PBEsol gives In substituting for Ga in monoclinic Ga2O3 (octahedral Ga site, neutral charge state) a smallest eigenvalue of the on-site force-constant matrix of In of 14.4 eV/Å², an intermediate principal on-site spring constant k_mid of indium of 20.9 eV/Å² and a maximum principal value of the onsite force-constant tensor Φii of the indium atom of 23.7 eV/Å².

rev-vdW-DF2 gives the reaction chd(g) → 4 C(s) + 2 CH4(g) (chd: 1,3-cyclohexadiene) (remark: not checked against measurements) an electronic reaction energy ΔEr of -2.61 eV, a free energy change of the reaction at 200 °C, 1 bar of each gas of -3.19 eV, a free energy change of the reaction at 300 °C, 1 bar of each gas of -3.29 eV and a free energy change of the reaction at 400 °C, 1 bar of each gas of -3.38 eV.

HSE06 on r2SCAN geometries predicts that a Zn atom (bonded to 4 O at 1.89 to 2.09 Å) in amorphous indium gallium zinc oxide with an atomic ratio of In:Ga:Zn = 5:1:6 (pristine structure from quench run 3) (remark: such values missed their lab check; a learned potential made the glass) has a ⁶⁷Zn NMR quadrupolar coupling parameter C_Q of 21.3 MHz.

HSE06 predicts that an N atom (bonded to 1 H at 1.04 Å, 2 Si at 1.78 to 1.89 Å and 1 Ga at 2.20 Å; 1.5 Å into the amorphous Si3N4 from the interface at the Ga face (0001) of GaN) in a stack of GaN capped with Si3N4 on its polar surfaces (remark: one small model of the interface) has a ground-state IAO charge of N of -0.91 e.

r2SCAN molecular dynamics predicts that a recoiling C atom in CSi (F-43m) (struck atom bonded to 4 Si, 24.8 eV transferred, single event, 184 atoms per cell, 0 K, initial momentum ~3° off [110] and 33° off the direction to a bonded atom, C lying 3.1 Å downrange at a lateral offset of 0.2 Å) has a PKA displacement at t = 2.25 fs of 0.44 Å, a PKA displacement at t = 3.39 fs of 0.65 Å, a PKA displacement at t = 5.19 fs of 0.92 Å, a PKA displacement at t = 7.29 fs of 1.18 Å, a PKA displacement at t = 11.31 fs of 1.64 Å and a PKA displacement at t = 16.66 fs of 2.18 Å.

r2SCAN + dilute-defect thermodynamics predicts that Al3Zr4 (P6/mmm) (Zr-rich by 0.2 at.%) (remark: this method missed its lab check on diffusion in compounds) has a total effective activation energy (vacancy formation plus migration) for diffusion perpendicular to the c axis by Al vacancies at 300 °C of 2.39 eV.

r2SCAN on HSE06 geometries gives a vacancy of Al next to interstitial H in alpha-Al2O3 (R-3c) (charge 0, spin 1, about C1 symmetry) (remark: the ground state is unsure) a N↑ − N↓ summed over all Al atoms of -0.03 electrons, a N↑ − N↓ summed over all H atoms of 0.00 electrons and a N↑ − N↓ summed over all O atoms of 2.03 electrons.

harmonic transition-state theory on RPBE//rev-vdW-DF2 gives loss of one Cl atom from adsorbed SiCl2N(CH3)2 to the surface, forming SiClN(CH3)2* and Cl*, on Si-terminated WSi2(112) in the tetragonal phase a log10(kf/s⁻¹) at 200 °C of 10.8, a log10(kf/s⁻¹) at 300 °C of 11.2, a log10(kf/s⁻¹) at 400 °C of 11.4 and a log10 of the reverse rate constant in s⁻¹ at 300 °C, per site at unit coverages of 8.1.